DFT results

According to LAK on r2SCAN geometries, an O atom (bonded to 3 Ga; to 2 Ga and 1 Zn without the defect; 2.11 Å from the defect) at an O vacancy (charge +2; the missing O was bonded to 3 Ga; nearest metals Ga at 1.9 Å, Ga at 1.9 Å, Ga at 2.1 Å, Ga at 3.2 Å and Zn at 3.5 Å) in Ga-Zn-O in the amorphous phase (Ga:Zn at. ratio 2:1) (remark: such values missed their lab check; a learned potential made the glass; includes a lasting rearrangement of the glass) has a quadrupole coupling C_Q of ¹⁷O of 4.31 MHz.
At the PBEsol on HSE06 geometries level, Y_Hf-Zr_Hf in monoclinic hafnium oxide (charge +1, spin 1, about C1 symmetry, nucleus: O with 2 Hf at 2.10 to 2.12 Å, 1 Y at 2.25 Å and 1 O at 2.27 Å, 2.65 Å from the atom with the most spin) shows an isotropic ¹⁷O hyperfine coupling a of -19.6 MHz, an axial ¹⁷O hyperfine coupling b (A∥ = a + 2b) of -31.2 MHz, a quadrupole coupling eQVzz/h of ¹⁷O of -7.22 MHz and a net spin on the atom (in its Voronoi cell) of 0.414 electrons.
According to rev-vdW-DF2, the band of the symmetric C-H stretch of CH3 bonded to Pt (3 modes per cell) at the reacting site after the step Pt(MeCp)Me3 → C9H15Pt* + H* (Pt(MeCp)Me3 dissociates at a C-H bond of the ring's methyl) on adsorbate-free Ir(111) (1.0 nm² per periodic cell) (remark: such values missed their lab check in r2SCAN+rVV10; the product may have lower forms) has a harmonic wavenumber (intensity-weighted mean) of 2936 cm-1.
At the RPBE level, interstitial oxygen at the (11-21) twin boundary in TaN (WC structure type) (one impurity atom per 0.66 nm²) (remark: not checked against measurements) shows a Rice-Wang change in the work of separation per solute atom (negative if embrittling) (solute left where the cleavage finds it) of -3.35 eV.
At the PBE0-D3(BJ) on r2SCAN+rVV10 geometries level, one HF molecule in boron-doped amorphous silica (4 B per 15 Si, Si30B8O72 supercell) (remark: not checked against measurements; the glass is a bond-switching model) shows a solution energy at the lowest site (from the free gas, negative if bound, median over 5 cells) of -0.45 eV.
According to RPBE + harmonic transition-state theory on rescaled rev-vdW-DF2 geometries and vibrations, H out-diffusion at the Ru(10-11) surface (θ_H = 1.5 atoms/nm², lowest minimum 2.15–4.3 Å deep → lowest subsurface minimum ≤ 2.15 Å deep, tunneling excluded) (remark: the same calculation in rev-vdW-DF2 missed its lab check) has a log10 of the rate constant in s⁻¹ (200 °C) of 7.2, a log10 of the rate constant in s⁻¹ (300 °C) of 8.2 and a log10 of the rate constant in s⁻¹ (400 °C) of 8.9.
At the rev-vdW-DF2 level, the band of the O-H stretch of hydrogen-bonded OH bonded to Si (the higher in wavenumber of 2 such; one mode per cell) at the reacting site before the step Ta-O-H* + HfCl4 → Ta-O-HfCl3* + HCl (earlier: TaCl5 binds at O-H and loses Cl as HCl, then H2O replaces the grafted group's Cl with OH, releasing HCl (four times)) on α-cristobalite SiO2(101) with 4.9 single silanols per nm² (1.6 nm² cell) (remark: such values missed their lab check in r2SCAN+rVV10) shows a harmonic wavenumber of 3457 cm-1.
At the DFT-HSE06 level, polar o-Hf0.25Zr0.75O2 with 6.25% of the cations replaced by Si (fully relaxed, one Zr23Hf7Si2O64 special quasirandom structure (SQS), single-domain, x_1 along the long axis and x_3 along P, with P referenced to fluorite) (remark: not checked against measurements; the polar phase is strongly distorted; a more distorted form of the stress-free polar phase is lower; uncertain, as one strain is very soft) shows a piezoelectric constant d33 of -4.8 pm/V, a piezoelectric constant d31 of -11.9 pm/V, a piezoelectric constant d32 of 0.6 pm/V, a piezoelectric constant d15 of -24.6 pm/V and a piezoelectric constant d24 of 8.9 pm/V.
At the RPBE//rev-vdW-DF2 level, CH3N(CH3)CH2CH2NCH2 adsorbate on NiAl(100), Al-terminated (remark: the same calculation in rev-vdW-DF2 missed its lab check on binding energies) shows a harmonic free energy of adsorption at 10 Pa (200 °C) of -0.20 eV, a harmonic free energy of adsorption at 10 Pa (300 °C) of 0.13 eV and a harmonic free energy of adsorption at 10 Pa (400 °C) of 0.46 eV.
At the r2SCAN+rVV10 level, the band of the Al-O stretch of OH bonded to two Al (3 modes per cell) at the reacting site after the step O-H* + HfI4 → O-HfI3* + HI on hydroxylated (0001) surface of α-Al2O3 at a bridging OH coverage of 15.3 nm⁻² (1.4 nm² per periodic cell) (remark: such values missed their lab check in r2SCAN+rVV10; the product may have lower forms; less sure, as it couples to atoms that were held) shows a harmonic wavenumber (intensity-weighted mean) of 689 cm-1 and a harmonic wavenumber with D in place of H of 661 cm-1.
At the RPBE level, a single N adatom on the Au(100) surface (remark: the same calculation in r2SCAN+rVV10 missed its lab check on barriers) shows a hopping diffusion barrier in the easiest direction of 0.272 eV.
According to r2SCAN+rVV10, a bilayer of HfSSe (Se-Hf-S from the bottom) on HfSSe (S-Hf-Se from the bottom) with its upper layer shifted 7/12 of the cell's long diagonal from AbC CaB stacking (site labels read bottom to top with capitals for anions, AbC AbC stacking at 1/3) (remark: not checked against measurements) has an energy relative to AbC AbC stacking of 24.90 meV per unit cell and an interlayer spacing between the facing atomic planes of 3.303 Å.